First-principles data

Within r2SCAN+U, MnAlO2(BO3) (Cmc21) is found to have a density ρ of 3.96 g cm⁻³ and an energy relative to competing phases of 105 meV/atom. ScIr<sub>2</sub> (Cmmm, #65) was studied in DFT-r2SCAN, where its bulk modulus equals 218 GPa. Within DFT-HSE06, Hg<sub>2</sub>Os<sub>2</sub>O<sub>7</sub> pyrochlore is found to have a theoretical band-gap energy of 0.80 eV. Within r2SCAN+DMFT at 600 K with a fixed double counting, paramagnetic, LaRhGa<sub>4</sub>Ge<sub>2</sub> (P4/mmm, #123) is found to have a DMFT gap in the paramagnetic phase of 0.0 eV, a correlation-induced mass enhancement calculated with DMFT of 1.01, a coefficient of the T-linear electronic heat capacity per formula unit in DMFT of 4.3 mJ/(mol K²), a largest equal-time local moment along one axis in DMFT of 1.16 Bohr magnetons and a maximum single-axis long-lived local moment of the paramagnetic phase from DMFT of 0.02 Bohr magnetons. indium(III) selenide (In<sub>2</sub>Se<sub>3</sub>) (Cc, #9) (ISPIN = 1) was studied in r2SCAN+rVV10, where its E<sub>f</sub> equals -0.67 eV/atom. As measured, In2Se3 (phase not stated) has a formation enthalpy of -326.4 kJ/mol (298.15 K). V<sub>3</sub>Te<sub>2</sub>Se (C2/m, #12) was studied in r2SCAN+rVV10, where its magnetic moment per atom equals 0.00 μB/atom. Within DFT-r2SCAN, Sr<sub>3</sub>PbS (Cmcm, #63) is found to have a density ρ of 4.69 g cm⁻³, an energy relative to competing phases of 103 meV/atom, a cohesive energy E<sub>c</sub> of 3.54 eV/atom and a density of states at the Fermi energy of 0.36 per eV per atom. Within G0W0 with the Bethe-Salpeter equation (from r2SCAN), strontium borophosphate (SrBPO<sub>5</sub>) (P3<sub>1</sub>, #144) is found to have a theoretical G0W0+BSE optical gap of 8.30 eV, an energy of the lowest-lying direct excitonic state at the G₀W₀+BSE level of 8.30 eV and a theoretical electron–hole binding energy counted in the optical gap E<sub>opt</sub> of 0.76 eV. KOsBeH<sub>7</sub> (P-1, #2) was studied in DFT-r2SCAN, where its density ρ equals 3.66 g cm⁻³, its energy relative to competing phases equals -62 meV/atom and its cohesive energy E<sub>c</sub> equals 3.16 eV/atom. Within DFT-r2SCAN, DyFe4Si2 (Pnnm) is found to have an E<sub>f</sub> of -0.40 eV/atom. The (100) surface of Fr2Nd2MgCdPo6 (Amm2) was studied in r2SCAN+rVV10, where its surface energy per unit area equals 0.46 J/m2. PrTb<sub>2</sub>ScFe<sub>8</sub>Si<sub>4</sub>C<sub>4</sub> (C2/c, #15) was studied in DFT-r2SCAN, where its density ρ equals 6.74 g cm⁻³, its energy relative to competing phases equals 34 meV/atom and its density of states at the Fermi energy equals 0.34 per eV per atom. Sc<sub>3</sub>TiMnP<sub>5</sub> (R3m, #160) was studied in r2SCAN+rVV10, where its magnetic moment per atom equals 0.00 μB/atom. CaCuO<sub>2</sub> (Cmmm, #65) was studied in r2SCAN+U+rVV10, where its E<sub>f</sub> equals -2.02 eV/atom. Within DFT-r2SCAN, Ba<sub>2</sub>MnAlN<sub>3</sub> (P2<sub>1</sub>, #4) is found to have a magnetic moment per atom of 0.00 μB/atom. Within r2SCAN+U, CoPd<sub>2</sub>HfO<sub>6</sub> (C2/m, #12) is found to have a cell volume per atom of 11.4 Å^3/atom. LiCuIn<sub>2</sub>Te<sub>4</sub> (I-4, #82) was studied in r2SCAN+rVV10, where its modulus of rigidity (G) equals 16 GPa and its Young modulus equals 42 GPa. Within DFT-r2SCAN, Y<sub>11</sub>Sb<sub>5</sub>O<sub>28</sub> (Pm, #6) is found to have an E<sub>f</sub> of -3.09 eV/atom. BaSiN2 (Cmce) was studied in diffusion Monte Carlo on cohesion (with LDA's fixed nodes), where its E<sub>coh</sub> (DMC) equals 5.40 eV/atom. HfSi<sub>3</sub> (Pmma, #51) was studied in DFT-r2SCAN, where its E<sub>f</sub> equals -0.39 eV/atom. The (111) surface of MnIrBe2 (Fm-3m) was studied in DFT-r2SCAN, where its workfunction equals 4.03 eV. Within r2SCAN+rVV10, indium antimonide-I is found to have a density ρ of 5.67 g cm⁻³, an energy relative to competing phases of -183 meV/atom and a cohesive energy E<sub>c</sub> of 2.92 eV/atom. In experiments on it, the density is 5.76 g/cm³ (single crystal) and the cohesive energy is 523 kJ/mol (298 K, enthalpy of atomization at 25 C). Ti<sub>4</sub>GaB<sub>6</sub> (Pmmm, #47) was studied in DFT-r2SCAN (remark: the magnetic order is undecided), where its magnetic moment per atom equals 0.02 μB/atom. Within r2SCAN+rVV10, Hf<sub>4</sub>S<sub>5</sub> (Pmn2<sub>1</sub>, #31) is found to have a magnetic moment per atom of 0.00 μB/atom.